Calculated properties

PET-OMat-S (machine-learned potential) gives monoclinic Zn2Cd3Te4Se (Cm) (1.5 GPa) an average volume per atom of 31.0 Å3/atom.
r2SCAN predicts that orthorhombic CuIrN4 (Cmmm) has an average volume per atom of 10.1 Å3/atom.
LDA (VWN) gives monoclinic PtTiTe4 (P2/m) (1.5 GPa) a near-Fermi-level density of states (DOS, window half-width ≈ 0.2 eV) of 0.644 states/eV per atom.
r2SCAN predicts that monoclinic SnCaAs2O8 (C2/m) has a K_0 of 65 GPa.